Calculated properties

Compound  Case  Method  Remark  Result
the reaction HCOOH* → COOH* + H* on Mo(110) precovered with 10.7 F per nm²  1.12 nm² cell  harmonic transition-state theory on rev-vdW-DF2  this method missed its lab check on clean surfaces' barriers; the layer rearranges into a higher form than its reference, and a lower one may exist; the layer has a lower arrangement that the search missed; the barrier may be too high, as the path starts above the reactants' lowest state  log10 k_fwd (s⁻¹) at 200 °C 9.1; log10 k_fwd (s⁻¹) at 300 °C 9.7; log10 k_fwd (s⁻¹) at 400 °C 10.2; log10 of the reverse reaction rate per site in s⁻¹ at unit coverages and 300 °C 3.5
reaction between adsorbed cyclo[C(C(CH)(CH₃))CHCHC(CH₂)CHCH] and adsorbed O that yields adsorbed cyclo[C(C(C)(CH₃))CHCHC(CH₂)CHCH] and OH on Ru(0001)  -  harmonic transition-state theory on rev-vdW-DF2  this method missed its lab check on barriers  log10 of the forward rate constant in s⁻¹ at 200 °C, per site at unit coverages -0.9; log10 of the forward rate constant in s⁻¹ at 300 °C, per site at unit coverages 1.6; log10 of the forward rate constant in s⁻¹ at 400 °C, per site at unit coverages 3.4; log10 of the reverse reaction rate per site in s⁻¹ at unit coverages and 300 °C 4.8